Crystal & Symmetry & Method & Result \\
\hline
Tl$_2$Ca$_2$O$_5$ & Cmc2$_1$ & DFT-r2SCAN & number of electrons in occupied 6s states per Tl atom 0.9; Tl 6s-band center vs. VBM (occupied states) -5.17 eV; number of electrons in occupied 6p states per Tl atom 0.8; Tl 6p-band center vs. VBM (occupied states) -2.79 eV; number of electrons in occupied 2p states per O atom 5.1; O 2p-band center vs. VBM (occupied states) -1.71 eV \\
Y$_2$RhCu & P4/mmm & DFT-r2SCAN & number of electrons in occupied 4d states per Y atom 2.1; yttrium 4d band centre (filled states only, Fermi level at zero) -2.24 eV; number of electrons in occupied 4d states per Rh atom 8.4; rhodium 4d band centre (filled states only, Fermi level at zero) -2.37 eV; number of electrons in occupied 3d states per Cu atom 9.7; copper 3d band centre (filled states only, Fermi level at zero) -3.28 eV \\
LaPd$_2$AlSn & P4/nmm & DFT-r2SCAN & number of electrons in occupied 5d states per La atom 2.0; lanthanum 5d band centre (filled states only, Fermi level at zero) -2.47 eV; number of electrons in occupied 4f states per La atom 0.2; lanthanum 4f band centre (filled states only, Fermi level at zero) -1.87 eV; number of electrons in occupied 4d states per Pd atom 9.3; palladium 4d band centre (filled states only, Fermi level at zero) -3.57 eV \\
FeAsSe & Pmn2$_1$ & DFT-r2SCAN & number of electrons in occupied 3d states per Fe atom 6.9; iron 3d band centre (filled states only, Fermi level at zero) -2.27 eV; number of electrons in occupied 4s states per As atom 1.7; arsenic 4s band centre (filled states only, Fermi level at zero) -11.38 eV; number of electrons in occupied 4p states per As atom 3.4; arsenic 4p band centre (filled states only, Fermi level at zero) -3.94 eV \\
InGaTe & P3m1 & r2SCAN+rVV10 & number of electrons in occupied 5s states per In atom 1.4; indium 5s band centre (filled states only, Fermi level at zero) -4.86 eV; number of electrons in occupied 5p states per In atom 1.5; number of electrons in occupied 4s states per Ga atom 1.4; gallium 4s band centre (filled states only, Fermi level at zero) -5.77 eV; number of electrons in occupied 4p states per Ga atom 1.8 \\
ScIr$_6$Ga$_5$ & Cmmm & DFT-r2SCAN & number of electrons in occupied 4p states per Ga atom 2.2; gallium 4p band centre (filled states only, Fermi level at zero) -5.47 eV \\
V$_2$Ni$_9$Ge & P4/mmm & DFT-r2SCAN & number of electrons in occupied 3d states per V atom 3.9; vanadium 3d band centre (filled states only, Fermi level at zero) -2.93 eV; number of electrons in occupied 3d states per Ni atom 8.8; nickel 3d band centre (filled states only, Fermi level at zero) -2.45 eV; number of electrons in occupied 4s states per Ge atom 1.5; germanium 4s band centre (filled states only, Fermi level at zero) -10.09 eV \\
Hf$_3$Ru$_3$GeSi$_2$ & P$\bar{6}$2m & DFT-r2SCAN & number of electrons in occupied 5d states per Hf atom 3.0; hafnium 5d band centre (filled states only, Fermi level at zero) -2.96 eV; number of electrons in occupied 4d states per Ru atom 7.4; ruthenium 4d band centre (filled states only, Fermi level at zero) -2.71 eV; number of electrons in occupied 4s states per Ge atom 1.3; germanium 4s band centre (filled states only, Fermi level at zero) -10.03 eV \\
CsRbTeSe$_3$ & C2/m & r2SCAN+rVV10 & number of electrons in occupied 5p states per Te atom 3.4; number of electrons in occupied 4p states per Se atom 4.8; Se 4p-band center vs. VBM (occupied states) -1.18 eV \\
K$_3$Sc$_3$SnSe$_8$ & R$\bar{3}$m & r2SCAN+rVV10 & number of electrons in occupied 3p states per K atom 6.0; K 3p-band center vs. VBM (occupied states) -13.51 eV; number of electrons in occupied 3d states per Sc atom 1.6; number of electrons in occupied 5s states per Sn atom 1.2; Sn 5s-band center vs. VBM (occupied states) -7.40 eV; number of electrons in occupied 5p states per Sn atom 2.0 \\
CON6 & Pnma & r2SCAN+rVV10 & number of electrons in occupied 2p states per C atom 1.7; C 2p-band center vs. VBM (occupied states) -6.35 eV; number of electrons in occupied 2p states per O atom 4.6; O 2p-band center vs. VBM (occupied states) -2.75 eV; number of electrons in occupied 2p states per N atom 2.9; N 2p-band center vs. VBM (occupied states) -4.67 eV \\
FrCaH3 & Pm-3m & DFT-r2SCAN & number of electrons in occupied 1s states per H atom 1.6; H 1s-band center vs. VBM (occupied states) -0.69 eV \\
Sc$_3$As$_2$Te & P6$_3$/mmc & DFT-r2SCAN & number of electrons in occupied 5s states per Te atom 1.7; tellurium 5s band centre (filled states only, Fermi level at zero) -12.31 eV; number of electrons in occupied 5p states per Te atom 4.7; tellurium 5p band centre (filled states only, Fermi level at zero) -3.95 eV \\
KZnBP$_2$O$_8$ & C2/c & DFT-r2SCAN & number of electrons in occupied 3p states per P atom 1.1; P 3p-band center vs. VBM (occupied states) -5.32 eV; number of electrons in occupied 2p states per O atom 5.1; O 2p-band center vs. VBM (occupied states) -2.92 eV \\
FrCoTaO$_2$F$_4$ & C2 & r2SCAN+U & number of electrons in occupied 2p states per F atom 5.7; F 2p-band center vs. VBM (occupied states) -4.39 eV \\
ThNAt & P4/nmm & r2SCAN+rVV10 & number of electrons in occupied 6p states per At atom 5.2; At 6p-band center vs. VBM (occupied states) -1.79 eV \\